DFT results

compound  symmetry  case  theory  vacuum work function [eV]
Ir3Cu4Al3  P2/m  (100) surface, 16.9 Å film  GGA-PBEsol  4.70
ZrGa2Al  I-4m2  (100) surface, 5.8 Å film  HSE06  3.99
TaNb3C2N2 (11-20) surface  P-6m2  6.0 Å film  mBEEF  4.01
ScZrIn  I4mm  (100) surface, 8.2 Å film  r²SCAN+D3(BJ)  3.03
Pd2AuGa2 (100) surface  P4/mbm  7.1 Å film  HSE06  4.62
SnPtGe (110) surface  F-43m  11.0 Å film  HSE06  4.65
Zr2TiZn3  -  slab cut parallel to the (101) plane, about 12 Å thick ({310} on the underlying cubic axes), with Cd for the outermost Zn  GGA-PBEsol  3.83
Ti3Al7 (110) surface  C2/m  15.0 Å film  r²SCAN+rVV10  4.08